PET-MAD-S 1.6 (machine-learned potential) gives Sb-site Se (SeSb) (site 1 of 3) in Ga7As4Sb3 in P1 (on 1 of 6 sublattice sites) a substitution energy of -0.40 eV. PBEsol predicts that Nb-site Mn (MnNb) in Al3Pd2Nb in P4/mmm (on 1 of 4 sublattice sites) has a substitution energy of 0.68 eV. SG4 gives Sr-site Ba (BaSr) in TiSr6O8 in Fm-3m (on 1 of 12 sublattice sites) a substitution energy of 0.56 eV. optB88-vdW gives Al-site Sn (SnAl) (site 1 of 6) in Al6Cu3Rh in P3m1 (on 1 of 18 sublattice sites) (remark: doubtful: it includes the strain energy of another functional's geometry) a substitution energy of 1.12 eV.